Calculated properties

According to PBEsol+U+V (U and V by linear response), Ga₂Fe₂S₅ (space group P-3m1, No. 164) (element: Fe) has a maximum local magnetic moment (PBEsol+U+V) of 3.50 μ_B.
At the r2SCAN+rVV10 level, CaTlP (space group P4/nmm) shows a spectral width of the hyperbolic region of 0.00 eV, a chroma C* of 3, a lightness L* of 64, an a* (+ red, − green) of 0.00, a b* color value (+ yellow, − blue) of -3 and a minimum plasma frequency over polarization directions of 2.39 eV.
According to r²SCAN, Ir₆Sc₂C (space group Fm-3m, No. 225) has a spectral width of the hyperbolic region of 0.00 eV, a chroma C* of 4, a lightness L* of 78, an a* (+ red, − green) of -1, a b* color value (+ yellow, − blue) of -4 and a minimum plasma frequency over polarization directions of 4.92 eV.
At the r2SCAN+rVV10 level, CuLaSi (space group P6₃/mmc, No. 194) shows a mass per unit volume of 6.00 g/cm³, an energy above the convex hull of competing phases of -39 meV atom⁻¹, an E_coh of 5.06 eV atom⁻¹ and a density of states at the Fermi energy of 0.30 per eV per atom.